Calculated properties

r²SCAN predicts that AlGaNi2Fe2Mn2 (P-4m2) has a L* (CIELAB colour) of 77, a color coordinate a* of 1, a CIELAB b* of 0.00 and a CIELAB chroma of 1. r²SCAN gives Ba2Au3Ga6 (P-62m) a L* (CIELAB colour) of 79, a color coordinate a* of 3, a CIELAB b* of 4 and a CIELAB chroma of 5.